Formula; Space group; Theory; Plasma frequency [eV]; Root-mean-square Fermi velocity [×10⁵ m/s]; Bulk resistivity × electron mean free path [×10⁻¹⁶ Ω m²]; Smallest principal plasma frequency [eV]; Drude plasma energy (maximum over directions) [eV]; Electrical resistivity times electron mean free path (ρ·λ) for transport along the best axis [×10⁻¹⁶ Ω m²]
Sc₄Co₃Ir; #47; r²SCAN; 3.10; 4.81; 26.7; 2.68; 3.29; 24.5
AgZn₂; #63; r²SCAN; 8.40; 13.3; 9.46; 7.59; 8.81; 8.82
La₂Mg₃Ag₂; #12; r²SCAN; 3.65; 4.22; 16.7; 2.97; 4.34; 12.3
Ba2Ag3Ga5; Ibam; r²SCAN; 3.21; 4.76; 24.4; 2.61; 3.84; 17.6
Ta7Ir6; R-3m; r²SCAN; 2.76; 2.41; 16.5; 2.32; 2.96; 14.6
NbWMo; #42; r²SCAN; 7.38; 8.47; 7.99; 7.03; 7.68; 7.38
Sc4CoRhCu2; R-3m; r²SCAN; 4.49; 4.62; 12.1; 4.25; 4.60; 11.3
ZrNi₂Zn; #194; r²SCAN; 4.48; 4.34; 11.3; 4.41; 4.52; 11.1
Nb4NiP; P4/mcc; r²SCAN; 2.87; 2.58; 16.4; 2.58; 3.38; 12.0
La₃Y₂Ag₃; #71; r²SCAN; 3.23; 3.38; 17.4; 2.35; 3.81; 12.5
Y3ZrNi8; R3m; r²SCAN; 2.77; 2.86; 19.3; 2.45; 2.91; 17.6
BaAu₄Al₄; #137; r²SCAN; 4.42; 6.25; 17.2; 3.38; 4.85; 14.3